Formula  Symmetry  Theory  Remark  K0 [GPa]
MgSe2Zr  P6_3/mmc  SOGGA11  -  87
Pb3SnTe4  Cmmm  MACE-MPA-0 (machine-learned potential)  -  38
CoTa7  Pm-3  SevenNet-0 (machine-learned potential)  -  205
Ca6Cl6O2S  P-31m  HSE06+D3(BJ)  -  33
CoCrMn2  Fm-3m  PBEsol  doubtful  197
CGaTi3  Pm-3m  PBEsol  -  166
NaO12Pb4Ta3  Im-3m  MACE-MPA-0 (machine-learned potential)  -  135
ZrPtSSe3  Pm  BEEF-vdW  -  20
Ba2Ca2As2O  I4/mmm  MACE-MPA-0 (machine-learned potential)  -  39
C6H12Cl2HgN4S3  P-1  SevenNet-0+D3(BJ) (machine-learned potential)  -  18
Co4Ga3Ge  R-3m  r²SCAN  -  189
AlAsGa2P2  I4/mmm  GFN1-xTB (tight binding)  -  81